DFT results

Formula	Symmetry	System	Functional	Remark	Result
S2Se4Zr3	P3m1, #156	Sb(Se) defect (site 4 of 4), site fraction 1/16	r2SCAN+rVV10	doubtful: the moment doesn't fit the electron count, so bands are partly filled on this k-mesh	total spin magnetic moment of the cell 0.556 μB; highest spin moment of any atom 0.201 μB
Li3CuCl4	R3m	neutral Li vacancy (site 3 of 3), 32-atom cell	GGA-PBEsol	-	total spin magnetic moment of the cell 0.994 μB; highest spin moment of any atom 0.194 μB
GeNi2O4	Fd-3m, #227	Zr(Ni) defect, site fraction 1/8	r²SCAN	doubtful: the moment doesn't fit the electron count, so bands are partly filled on this k-mesh	total spin magnetic moment of the cell 12.29 μB; highest spin moment of any atom 1.646 μB
chalcopyrite MgP2Si	I-42d, #122	Nb(Si) defect, site fraction 1/10	GAM	-	total spin magnetic moment of the cell 0.995 μB; highest spin moment of any atom 0.662 μB
MoO5P	P4/n, #85	N(O) defect (1-fold site), doped with 5% nitrogen	r²SCAN	-	total spin magnetic moment of the cell 3 μB; highest spin moment of any atom 0.869 μB
ordered ZnS0.75Te0.25	Amm2, #38	Sb(Te) defect, site fraction 1/4	GGA-PBEsol	doubtful	total spin magnetic moment of the cell 0.259 μB; highest spin moment of any atom 0.050 μB
GdIS	-	P(S) defect in a sheet, site fraction 1/12	r²SCAN	doubtful: the run may have ended in a false, metastable or unconverged electronic or spin state	total spin magnetic moment of the cell 85 μB
Rb2Na3Br5	C2/m	neutral Rb vacancy, 30-atom cell	GGA-PBEsol	-	total spin magnetic moment of the cell 0.980 μB; highest spin moment of any atom 0.111 μB
O4SnSr2	P42/ncm, #138	vanadium atom occupying a tin lattice site, site fraction 1/4	PBEsol+U	-	total spin magnetic moment of the cell 1 μB; highest spin moment of any atom 1.002 μB
MnGa2S2Se2	P1	Hg substituting for Ga (site 2 of 2), 1 in 10	GGA-PBEsol	-	total spin magnetic moment of the cell 24 μB; highest spin moment of any atom 4.094 μB
Al3GaIn2P6	P3m1, #156	V(In)^{0} defect (site 2 of 2), 36-atom simulation cell	r²SCAN	doubtful	total spin magnetic moment of the cell 1.025 μB
Tl2MnSnCl6	R-3	Ga substituting for Mn, 1 in 4	GGA-PBEsol	not the ground state; doubtful: the moment doesn't fit the electron count, so bands are partly filled on this k-mesh	total spin magnetic moment of the cell 15 μB; highest spin moment of any atom 4.375 μB
Mg3WO6	P21/c	Ta substituting for W, 1 in 4	GGA-PBEsol	doubtful: the moment doesn't fit the electron count, so bands are partly filled on this k-mesh	total spin magnetic moment of the cell 0.688 μB; highest spin moment of any atom 0.113 μB
Ga6P2As3Sb	Pmm2	neutral P vacancy, 24-atom cell	LDA	doubtful	total spin magnetic moment of the cell 0.182 μB; highest spin moment of any atom 0.037 μB
RhPoBr	-	neutral Rh vacancy in a sheet, 36-atom cell	r²SCAN	-	total spin magnetic moment of the cell 1 μB; highest spin moment of any atom 0.360 μB
FO3ScSr2	P4/nmm, #129	V(Sr)^{0} defect (5-fold site), 28-atom simulation cell	GGA-PBEsol	doubtful: the moment doesn't fit the electron count, so bands are partly filled on this k-mesh	total spin magnetic moment of the cell 1.875 μB; highest spin moment of any atom 0.267 μB
Ba2HfO4	I4/mmm, #139	Ta(Hf) defect, site fraction 1/5	r²SCAN	doubtful: the moment doesn't fit the electron count, so bands are partly filled on this k-mesh	total spin magnetic moment of the cell 0.628 μB; highest spin moment of any atom 0.265 μB
NiAs-type MgTe	-	Fe(Mg) defect, site fraction 1/36	r²SCAN	-	total spin magnetic moment of the cell 4 μB; highest spin moment of any atom 3.516 μB
CaV2O5	Pmmn	In substituting for Ca, 1 in 4	r²SCAN	doubtful	total spin magnetic moment of the cell 0.006 μB; highest spin moment of any atom 0.975 μB
tetragonal BaO3Ti	-	W(Ti) defect, site fraction 1/8	GGA-PBEsol	doubtful	total spin magnetic moment of the cell 0.295 μB; highest spin moment of any atom 0.067 μB
AlO4W	C2/m, #12	Ge(Al) defect, site fraction 1/6	r²SCAN	doubtful: two programs disagree under PBEsol	total spin magnetic moment of the cell 1 μB
beta-Li3O4Ta	-	Pd(Li) defect (site 1 of 3), site fraction 1/12	LDA	-	total spin magnetic moment of the cell 0.999 μB; highest spin moment of any atom 0.690 μB
ordered MgSe0.5Te0.5	Cm, #8	Sb(Se) defect (site 2 of 2), site fraction 1/12	r2SCAN+rVV10	-	total spin magnetic moment of the cell 1 μB; highest spin moment of any atom 0.360 μB
FePd5Sb	P4/mmm	Os substituting for Fe, 1 in 4	r²SCAN	doubtful	total spin magnetic moment of the cell 1.196 μB
AsGa6N3P2	C222, #21	Hg(Ga) defect (site 2 of 2), doped with 8.33% mercury	rVV10	-	total spin magnetic moment of the cell 0.926 μB; highest spin moment of any atom 0.111 μB
ordered ZnS0.2Se0.6Te0.2	R3m, #160	As(S) defect, site fraction 1/4	DSH	doubtful	total spin magnetic moment of the cell 0.000 μB; highest spin moment of any atom 0.000 μB
AsInO4	Cmcm, #63	V(As)^{0} defect, 36-atom simulation cell	PBEsol+D3	-	total spin magnetic moment of the cell 1 μB; highest spin moment of any atom 0.384 μB
HfO2	P42/nmc	V substituting for Hf, 25% V	GGA-PBEsol	-	total spin magnetic moment of the cell 1 μB; highest spin moment of any atom 0.773 μB
B2CuO5Ra	C2, #5	V(B)^{0} defect, 27-atom simulation cell	r²SCAN	-	total spin magnetic moment of the cell 4 μB; highest spin moment of any atom 0.807 μB
ordered Mg0.25Cd0.25Zn0.5Te	P3m1, #156	Bi(Te) defect (next to 4 Zn), site fraction 1/16	LDA	doubtful	total spin magnetic moment of the cell 0.006 μB; highest spin moment of any atom 0.002 μB
CoO6PbRu	P312, #149	V(O)^{0} defect, 27-atom simulation cell	r²SCAN	doubtful	total spin magnetic moment of the cell 5.155 μB; highest spin moment of any atom 1.159 μB
Cs2F6Si	Fm-3m, #225	Sb(Si) defect, site fraction 1/4	r2SCAN+D3(BJ)-ATM	-	total spin magnetic moment of the cell 1 μB; highest spin moment of any atom 0.166 μB